When Sc3In2Al (space group P4/mmm) is calculated with PBEsol, the 300 K current-weighted mean free path of conduction electrons is 7.2 nm and the absolute value of the transport spin polarization is 0.0 %.

When Cr2VTe4 (space group #12) is calculated with PBEsol, the 300 K current-weighted mean free path of conduction electrons is 2.7 nm and the transport spin polarization P (majority minus minority) is 5 %.

We ran PBEsol on Mn2RuSn (space group #119) and found that its 300 K current-weighted mean free path of conduction electrons is 11 nm and its absolute value of the transport spin polarization is 10 %.

We ran PBEsol on CoGaGe (space group #129) and found that its 300 K current-weighted mean free path of conduction electrons is 8.9 nm and its absolute value of the transport spin polarization is 0.0 %.

When Fe2NiPt3 (space group #65) is calculated with PBEsol, the 300 K current-weighted mean free path of conduction electrons is 33 nm and the transport spin polarization P (majority minus minority) is 91 %.

We ran PBEsol on Mn2FeGe3 (space group Cmmm) and found that its 300 K current-weighted mean free path of conduction electrons is 12 nm and its transport spin polarization P (majority minus minority) is 65 %.

We ran PBEsol on ScMnPt6 (space group #123) and found that its 300 K current-weighted mean free path of conduction electrons is 7.4 nm and its transport spin polarization P (majority minus minority) is 10 %.

We ran PBEsol on CrMnIr2 (space group #123) and found that its 300 K current-weighted mean free path of conduction electrons is 7.5 nm and its transport spin polarization P (majority minus minority) is 13 %.

When orthorhombic MnCoSi is calculated with PBEsol, the 300 K current-weighted mean free path of conduction electrons is 5.8 nm and the transport spin polarization P (majority minus minority) is 72 %.

We ran PBEsol on antiperovskite Fe3PdN and found that its 300 K current-weighted mean free path of conduction electrons is 5.5 nm and its transport spin polarization P (majority minus minority) is 32 %.

When MnRhAs (space group #189) is calculated with PBEsol, the 300 K current-weighted mean free path of conduction electrons is 2.0 nm and the absolute value of the transport spin polarization is 0.0 %.

We ran PBEsol on Co3Ga (space group #225) and found that its 300 K current-weighted mean free path of conduction electrons is 16 nm and its transport spin polarization P (majority minus minority) is 87 %.

When monoclinic Cr3Te4 is calculated with PBEsol, the 300 K current-weighted mean free path of conduction electrons is 6.4 nm and the transport spin polarization P (majority minus minority) is 13 %.

We ran PBEsol on La3GdO (space group #221) and found that its 300 K current-weighted mean free path of conduction electrons is 3.7 nm and its absolute value of the transport spin polarization is 0.0 %.

When Fe2Co4AlSi (space group #166) is calculated with PBEsol, the 300 K current-weighted mean free path of conduction electrons is 20 nm and the transport spin polarization P (majority minus minority) is 79 %.

When Mo2MnB2 (space group #127) is calculated with PBEsol, the 300 K current-weighted mean free path of conduction electrons is 5.4 nm and the absolute value of the transport spin polarization is 0.0 %.